DFT results

- DyRuSi (space group Pnma, No. 62): r²SCAN elastic constant C11 235 GPa, elastic constant C12 96.2 GPa, elastic constant C13 97.7 GPa, elastic constant C22 211 GPa, elastic constant C23 132 GPa, elastic constant C33 179 GPa
- CuInZrS3 (space group Cmcm, No. 63): r²SCAN elastic constant C11 115 GPa, elastic constant C12 20.0 GPa, elastic constant C13 15.3 GPa, elastic constant C22 54.1 GPa, elastic constant C23 15.3 GPa, elastic constant C33 140 GPa
- ZnSnP4O12 (space group C2/c, No. 15): r²SCAN elastic constant C46 -12.1 GPa
- ScPd5Au2 (space group Pbam, No. 55): r²SCAN elastic constant C11 265 GPa, elastic constant C12 97.4 GPa, elastic constant C13 136 GPa, elastic constant C22 261 GPa, elastic constant C23 143 GPa, elastic constant C33 215 GPa
- ReP3 (space group Pnma, No. 62): r²SCAN elastic constant C11 455 GPa, elastic constant C12 46.2 GPa, elastic constant C13 114 GPa, elastic constant C22 289 GPa, elastic constant C23 114 GPa, elastic constant C33 382 GPa
- La2AuAl (space group P4/mmm, No. 123): r²SCAN elastic constant C11 82.0 GPa, elastic constant C12 39.0 GPa, elastic constant C13 52.2 GPa, elastic constant C33 88.6 GPa, elastic constant C44 27.1 GPa, elastic constant C66 36.1 GPa
- La2NiGa10 (space group I4/mmm, No. 139): r²SCAN elastic constant C11 133 GPa, elastic constant C12 55.7 GPa, elastic constant C13 50.4 GPa, elastic constant C33 154 GPa, elastic constant C44 45.5 GPa, elastic constant C66 43.6 GPa
- Co5Pt4 (space group I4/mmm): r²SCAN elastic constant C11 374 GPa, elastic constant C12 112 GPa, elastic constant C13 187 GPa, elastic constant C33 333 GPa, elastic constant C44 141 GPa, elastic constant C66 34.0 GPa
- C12H9BrClN3O3 (space group Cc, No. 9): r²SCAN+rVV10 elastic constant C46 3.8 GPa
- Sc3Ni4Si4 (space group Immm, No. 71): r²SCAN elastic constant C11 268 GPa, elastic constant C12 89.6 GPa, elastic constant C13 90.3 GPa, elastic constant C22 303 GPa, elastic constant C23 65.6 GPa, elastic constant C33 300 GPa
- Hf3PN6 (space group Cmc21): r²SCAN elastic constant C44 118 GPa, elastic constant C55 115 GPa, elastic constant C66 53.2 GPa
- Mg6GaSn (space group P4/mmm, No. 123): r²SCAN elastic constant C11 86.6 GPa, elastic constant C12 27.5 GPa, elastic constant C13 26.8 GPa, elastic constant C33 86.5 GPa, elastic constant C44 25.5 GPa, elastic constant C66 27.1 GPa
- Zn2FeRh3O8 (space group R-3m): r²SCAN+U elastic constant C11 302 GPa, elastic constant C12 169 GPa, elastic constant C13 148 GPa, elastic constant C33 248 GPa, elastic constant C44 53.4 GPa, elastic constant C14 5.8 GPa
- Y2In3Sn (space group Pmm2, No. 25): r²SCAN elastic constant C11 85.5 GPa, elastic constant C12 45.0 GPa, elastic constant C13 45.0 GPa, elastic constant C22 81.5 GPa, elastic constant C23 61.3 GPa, elastic constant C33 92.3 GPa
- Sr2LaYSe4 (space group P2/m, No. 10): r²SCAN+rVV10 elastic constant C46 22.2 GPa
- Hf4N3 (space group C2/m, No. 12): r²SCAN elastic constant C11 418 GPa, elastic constant C12 99.5 GPa, elastic constant C13 177 GPa, elastic constant C22 460 GPa, elastic constant C23 136 GPa, elastic constant C33 381 GPa